Computed values

Substitutional sulfur (S_{Si}) in c-Si (charge state +1, 1 unpaired electron, free-carrier scattering neglected, defect concentration 1 × 10²⁰ cm⁻³) was studied in r2SCAN + T-matrix and Boltzmann transport (remark: this method missed its lab check on dopants that give free carriers; leaves out scattering by the defect's spin or reorientation), where its mean phonon-defect scattering rate from the mass change alone (1 THz) equals 0.00053 ns⁻¹, its mean phonon-defect scattering rate from the mass change alone (1.5 THz) equals 0.0029 ns⁻¹, its mean phonon-defect scattering rate from the mass change alone (2 THz) equals 0.010 ns⁻¹, its mean phonon-defect scattering rate from the mass change alone (3 THz) equals 0.088 ns⁻¹, its mean phonon-defect scattering rate from the mass change alone (4 THz) equals 0.63 ns⁻¹ and its mean phonon-defect scattering rate from the mass change alone (6 THz) equals 1.0 ns⁻¹.
An yttrium atom occupying a silicon lattice site (Y_{Si}) in beta-Si3N4 (q = -1, defect density 1×10²⁰ cm⁻³, without phonon-carrier scattering) was studied in r2SCAN + T-matrix and Boltzmann transport (remark: this method missed its lab check on dopants that give free carriers; this method makes the pure crystal's conductivity far too high), where its mean phonon-defect scattering rate from the mass change alone (2 THz) equals 0.73 ns⁻¹, its mean phonon-defect scattering rate from the mass change alone (3 THz) equals 6.2 ns⁻¹, its mean phonon-defect scattering rate from the mass change alone (4 THz) equals 21 ns⁻¹, its mean phonon-defect scattering rate from the mass change alone (6 THz) equals 150 ns⁻¹, its mean phonon-defect scattering rate from the mass change alone (8 THz) equals 88 ns⁻¹ and its mean phonon-defect scattering rate from the mass change alone (12 THz) equals 58 ns⁻¹.
A tin atom occupying a magnesium lattice site (Sn_{Mg}) in B1 MgO (1 × 10²⁰ neutral defects per cubic centimeter) was studied in r2SCAN + T-matrix and Boltzmann transport (remark: this method missed its lab check), where its mean phonon-defect scattering rate from the mass change alone (2 THz) equals 2.2 ns⁻¹, its mean phonon-defect scattering rate from the mass change alone (3 THz) equals 28 ns⁻¹, its mean phonon-defect scattering rate from the mass change alone (4 THz) equals 370 ns⁻¹, its mean phonon-defect scattering rate from the mass change alone (6 THz) equals 70 ns⁻¹, its mean phonon-defect scattering rate from the mass change alone (8 THz) equals 29 ns⁻¹ and its mean phonon-defect scattering rate from the mass change alone (12 THz) equals 21 ns⁻¹.
Within HSE06 (partly with r2SCAN force constants) + T-matrix and Boltzmann transport, an arsenic atom occupying a boron lattice site (As_{B}) in zinc-blende BP (charge state +1, 1 unpaired electron, free-carrier scattering neglected, defect concentration 1 × 10²⁰ cm⁻³) (remark: the same calculation in r2SCAN missed its lab check on dopants that give free carriers; leaves out scattering by the defect's spin or reorientation; from a small supercell, whose images affect the defect strongly) is found to have a mean phonon-defect scattering rate from the mass change alone (1.5 THz) of 0.16 ns⁻¹, a mean phonon-defect scattering rate from the mass change alone (2 THz) of 0.57 ns⁻¹, a mean phonon-defect scattering rate from the mass change alone (3 THz) of 4.2 ns⁻¹, a mean phonon-defect scattering rate from the mass change alone (4 THz) of 26 ns⁻¹, a mean phonon-defect scattering rate from the mass change alone (6 THz) of 250 ns⁻¹ and a mean phonon-defect scattering rate from the mass change alone (8 THz) of 84 ns⁻¹.
A sulfur atom occupying an arsenic lattice site (S_{As}) in cubic AlAs (q = +1, defect density 1×10²⁰ cm⁻³, without phonon-carrier scattering) was studied in PBEsol (partly with r2SCAN force constants) + T-matrix and Boltzmann transport (remark: the same calculation in r2SCAN missed its lab check on dopants that give free carriers), where its mean phonon-defect scattering rate from the mass change alone (0.5 THz) equals 0.0063 ns⁻¹, its mean phonon-defect scattering rate from the mass change alone (1 THz) equals 0.11 ns⁻¹, its mean phonon-defect scattering rate from the mass change alone (1.5 THz) equals 0.62 ns⁻¹, its mean phonon-defect scattering rate from the mass change alone (2 THz) equals 2.8 ns⁻¹, its mean phonon-defect scattering rate from the mass change alone (3 THz) equals 25 ns⁻¹ and its mean phonon-defect scattering rate from the mass change alone (4 THz) equals 60 ns⁻¹.
Within r2SCAN + T-matrix and Boltzmann transport, Sb on Ga's site in beta-Ga2O3 [C2/m] (octahedral Ga site, neutral, 1e20 defects/cm³) (remark: this method missed its lab check; the longest shear waves are probably too slow) is found to have a mean phonon-defect scattering rate from the mass change alone (1 THz) of 0.048 ns⁻¹.
Within PBEsol (partly with r2SCAN force constants) + T-matrix and Boltzmann transport, a tin atom occupying a germanium lattice site (Sn_{Ge}) in rutile GeO2 [P42/mnm, no. 136] (1 × 10²⁰ neutral defects per cubic centimeter) (remark: the same calculation in r2SCAN missed its lab check) is found to have a mean phonon-defect scattering rate from the mass change alone (1.5 THz) of 0.087 ns⁻¹, a mean phonon-defect scattering rate from the mass change alone (2 THz) of 0.31 ns⁻¹, a mean phonon-defect scattering rate from the mass change alone (3 THz) of 2.7 ns⁻¹, a mean phonon-defect scattering rate from the mass change alone (4 THz) of 22 ns⁻¹, a mean phonon-defect scattering rate from the mass change alone (6 THz) of 21 ns⁻¹ and a mean phonon-defect scattering rate from the mass change alone (8 THz) of 12 ns⁻¹.
A hafnium atom occupying a carbon lattice site (Hf_{C}) in 3C-SiC [F-43m, no. 216] (q = +2, Hf relaxed off-site to a vacancy–interstitial-like geometry, no electron–phonon scattering, defect density 1e20 cm⁻³) was studied in HSE06 (partly with r2SCAN force constants) + T-matrix and Boltzmann transport (remark: the same calculation in r2SCAN missed its lab check on dopants that give free carriers; from a small supercell, whose images affect the defect strongly), where its mean phonon-defect scattering rate from the mass change alone (2 THz) equals 3.6 ns⁻¹, its mean phonon-defect scattering rate from the mass change alone (3 THz) equals 44 ns⁻¹, its mean phonon-defect scattering rate from the mass change alone (4 THz) equals 630 ns⁻¹, its mean phonon-defect scattering rate from the mass change alone (6 THz) equals 150 ns⁻¹, its mean phonon-defect scattering rate from the mass change alone (8 THz) equals 68 ns⁻¹ and its mean phonon-defect scattering rate from the mass change alone (12 THz) equals 78 ns⁻¹.
Within HSE06 (partly with r2SCAN force constants) + T-matrix and Boltzmann transport, Fe on B's site in cubic BAs [F-43m] (charge +1, no free-carrier scattering, 1e20 defects/cm³) (remark: the same calculation in r2SCAN missed its lab check on dopants that give free carriers; from a small supercell, whose images affect the defect strongly) is found to have a mean phonon-defect scattering rate from the mass change alone (1.5 THz) of 0.085 ns⁻¹, a mean phonon-defect scattering rate from the mass change alone (2 THz) of 0.30 ns⁻¹, a mean phonon-defect scattering rate from the mass change alone (3 THz) of 2.3 ns⁻¹, a mean phonon-defect scattering rate from the mass change alone (4 THz) of 16 ns⁻¹, a mean phonon-defect scattering rate from the mass change alone (6 THz) of 17 ns⁻¹ and a mean phonon-defect scattering rate from the mass change alone (8 THz) of 7.3 ns⁻¹.
Within PBEsol (partly with r2SCAN force constants) + T-matrix and Boltzmann transport, a silicon atom occupying a beryllium lattice site (Si_{Be}) in wurtzite BeO (q = +2, defect density 1×10²⁰ cm⁻³, without phonon-carrier scattering) (remark: the same calculation in r2SCAN missed its lab check on dopants that give free carriers; the force constants are rough) is found to have a mean phonon-defect scattering rate from the mass change alone (3 THz) of 0.28 ns⁻¹, a mean phonon-defect scattering rate from the mass change alone (4 THz) of 1.0 ns⁻¹, a mean phonon-defect scattering rate from the mass change alone (6 THz) of 8.9 ns⁻¹, a mean phonon-defect scattering rate from the mass change alone (8 THz) of 62 ns⁻¹, a mean phonon-defect scattering rate from the mass change alone (12 THz) of 48 ns⁻¹ and a mean phonon-defect scattering rate from the mass change alone (16 THz) of 75 ns⁻¹.
A fluorine atom occupying an arsenic lattice site (F_{As}) in zinc-blende InAs (charge state 0, off-center F resembling a vacancy-interstitial pair, defect density 1e20 cm⁻³) was studied in PBEsol (partly with r2SCAN force constants) + T-matrix and Boltzmann transport (remark: the same calculation in r2SCAN missed its lab check; the host's gap nearly or wholly closes in this functional; rough, as an atom is too loosely held to be harmonic), where its mean phonon-defect scattering rate from the mass change alone (0.5 THz) equals 0.017 ns⁻¹, its mean phonon-defect scattering rate from the mass change alone (1 THz) equals 0.41 ns⁻¹, its mean phonon-defect scattering rate from the mass change alone (1.5 THz) equals 6.1 ns⁻¹ and its mean phonon-defect scattering rate from the mass change alone (2 THz) equals 7.3 ns⁻¹.
A zinc atom occupying a gallium lattice site (Zn_{Ga}) in zinc-blende GaAs (q = -1, defect density 1×10²⁰ cm⁻³, without phonon-carrier scattering) was studied in HSE06 (partly with r2SCAN force constants) + T-matrix and Boltzmann transport (remark: the same calculation in r2SCAN missed its lab check on dopants that give free carriers; the change in the bonds probably reaches beyond the atoms calculated), where its mean phonon-defect scattering rate from the mass change alone (0.5 THz) equals 4.1e-05 ns⁻¹, its mean phonon-defect scattering rate from the mass change alone (1 THz) equals 0.00079 ns⁻¹, its mean phonon-defect scattering rate from the mass change alone (1.5 THz) equals 0.0060 ns⁻¹, its mean phonon-defect scattering rate from the mass change alone (2 THz) equals 0.048 ns⁻¹, its mean phonon-defect scattering rate from the mass change alone (3 THz) equals 0.19 ns⁻¹ and its mean phonon-defect scattering rate from the mass change alone (4 THz) equals 0.028 ns⁻¹.